Simulation summary

At the DFT-r2SCAN level, crystalline Mo3Pb on top of amorphous Al2O3, with 2 O/nm² at the interface (remark: a learned potential made the glass; this method failed its lab check) shows an effective workfunction Φ_eff of 4.072 eV.
At the DFT-r2SCAN level, Al in place of Ge or Si at the interface of Si0.5Ge0.5 on Ge(001) (1.55×10¹⁴ per cm²) (remark: the alloy is an ordered stand-in) shows a segregation energy from bulk Ge of 0.03 eV, a segregation energy E_seg from the Si0.5Ge0.5 interior of -0.24 eV and a partitioning energy (bulk Si0.5Ge0.5 minus bulk Ge) of 0.27 eV.
According to r²SCAN+rVV10, I4/mcm CuAl2(110) on C2/m SrBi2O4(100) (remark: this method failed a lab check: work of separation) has a work of separation of 0.69 J/m2.
At the r²SCAN+rVV10 with HSE06 band edges level, BaF2 (111) with an Ag (111) overlayer shows a Φ_Bn of 3.56 eV.
According to r²SCAN+rVV10, YOF (0001) with a Fe (110) overlayer (remark: this method failed a lab check: a work of adhesion's change between two substrates) has a work of separation of 0.56 J/m2, an effective work of adhesion min(W_sep, 2γ_metal) of 0.56 J/m2 and a contact angle of 143 °.
At the r²SCAN+rVV10 level, I4/mcm CuAl2 (110) covered by Pa-3 CuS2 (100) shows a work of separation of 2.77 J/m2, a shortest interfacial contact distance of 2.19 Å and a ΔΦ (CuS2 relative to CuAl2) of 0.84 eV.
According to r²SCAN with hybrid band edges, amorphous Lu0.8Si0.2O0.97N0.42 on GaN (remark: a learned potential made the glass; this method failed a lab check: barrier for electrons) has an electron tunneling barrier of 1.354 eV.
At the DFT-HSE06 level, C in place of Ge at the interface of PdGe(001) on Ge(111) (1.2×10¹⁴ per cm²) (remark: another sort of site lies lower; an idealized interface; the same calculation in r2SCAN failed its lab check) shows a Schottky barrier height for electrons, φ_Bn of 0.59 eV and a Φ_Bp of 0.16 eV.
At the r²SCAN+rVV10 level, Fm-3m ZrB12(100) on Pbca ZnAs(100) shows a shortest interfacial contact distance of 1.99 Å and an interfacial dipole shift of -0.15 eV.
At the r²SCAN+rVV10 with HSE06 band edges level, the PtSTe/ZrSeS vdW heterojunction (remark: unreliable, as it has next to no gap; this method failed a lab check: barrier for holes) shows a ΔE_v (ZrSeS relative to PtSTe) of -1.066 eV.
At the r²SCAN+rVV10 level, Sn(100) on NiGe(210) (MnP structure) shows a work of separation of 1.70 J/m2, an effective work of adhesion min(W_sep, 2γ_metal) of 1.19 J/m2, a contact angle of 0 ° and an interfacial distance of 1.87 Å.
According to HSE06+SOC, Hg0.25Mg0.75S/Hg0.125Mg0.875S on GaAs(001) has a ΔE_c (Hg0.125Mg0.875S relative to Hg0.25Mg0.75S) of 0.308 eV, a ΔE_v (Hg0.25Mg0.75S relative to Hg0.125Mg0.875S) of 0.227 eV, a computed band gap E_g of Hg0.25Mg0.75S of 2.880 eV and a computed band gap E_g of Hg0.125Mg0.875S of 3.415 eV.